Simulation summary

According to GGA-PBEsol, trigonal Pd6PtGe4 (P3m1) has a density of 10.58 g/cm³, a mean distance to the nearest neighbour of 2.489 Å, a lattice constant a of 4.047 Å, a lattice constant c of 12.44 Å and a mean distance from the Pd site to its first shell of neighbours of 2.836 Å.